DFT (LDA) gives RuCuBi2O6 (space group No. 146) (at p = 4 GPa) (remark: not the ground state; doubtful) a cell volume per atom of 11 Å^3/atom. DFT (r2SCAN) gives Hf2RhNiCu2Al2 (space group No. 115) a cell volume per atom of 15 Å^3/atom. hybrid DFT (HSE06) gives AuAsTe4 (space group C2/m) (at 6 GPa) a cell volume per atom of 25 Å^3/atom. r²SCAN+D3(BJ) predicts that C3ClN (space group No. 11) has a cell volume per atom of 17 Å^3/atom.